{"formula": "NZP-type As3KO12Zr2", "xc": "r²SCAN", "average atomic basin volume of potassium from Bader analysis [Å3]": 21.7, "average atomic basin volume of zirconium from Bader analysis [Å3]": 10.1, "average atomic basin volume of arsenic from Bader analysis [Å3]": 7.8, "average atomic basin volume of oxygen from Bader analysis [Å3]": 17.9}
{"formula": "VPd2Au", "sg": "Cmcm", "xc": "r²SCAN", "average atomic basin volume of vanadium from Bader analysis [Å3]": 10.2, "average atomic basin volume of palladium from Bader analysis [Å3]": 16.2, "average atomic basin volume of gold from Bader analysis [Å3]": 18.6}
{"formula": "Ca2O3Zn", "sg": "Immm", "xc": "r²SCAN", "average atomic basin volume of calcium from Bader analysis [Å3]": 11.1, "average atomic basin volume of zinc from Bader analysis [Å3]": 10.2, "average atomic basin volume of oxygen from Bader analysis [Å3]": 14.0}
{"formula": "Co8Hf2TaZr", "sg": "R3m", "xc": "r²SCAN", "average atomic basin volume of hafnium from Bader analysis [Å3]": 13.5, "average atomic basin volume of zirconium from Bader analysis [Å3]": 13.0, "average atomic basin volume of tantalum from Bader analysis [Å3]": 15.6, "average atomic basin volume of cobalt from Bader analysis [Å3]": 13.3}